PBE+D3 gives monoclinic Hg₃O₂Cl₂(010) surface in P2₁/c, No. 14 (slab thickness = 10.6 Å) (remark: doubtful: the cells may differ in a second way, such as a distortion that only some of them made, so their differences needn't come from the stated change) a computed band gap E_g of 1.69 eV. In experiments on SnS2 (P-3m1), the band gap is 2.28 eV (single crystal, p-type, halogen-free vapor transport, 5% excess sulfur). HSE06 gives cubic SnS₂(001) surface in Fd3̄m, No. 227 (slab thickness = 10.3 Å) a computed band gap E_g of 1.76 eV. PBE predicts that tetragonal ScTaFeCo(110) surface in P4mm, No. 99 (slab thickness = 6.5 Å) has a computed band gap E_g of 0.00 eV. PBE+D3(BJ) predicts that Sb8Te3Se2S7 in Pm has a computed band gap E_g of 0.54 eV. r2SCAN gives Fe4AlGeO8 in F-43m a computed band gap E_g of 0.00 eV. PBE gives the (11-20) surface of In3P2Sb in P3m1 (4.4 Å film) a computed band gap E_g of 1.56 eV. r2SCAN gives orthorhombic HfTa₂ZrNbC₅(010) surface in Imm2, No. 44 (slab thickness = 6.8 Å) a computed band gap E_g of 0.00 eV. r2SCAN predicts that trigonal Nb₂N₃(101̄0) surface in P3̄m1, No. 164 (slab thickness = 5.2 Å) has a computed band gap E_g of 0.00 eV.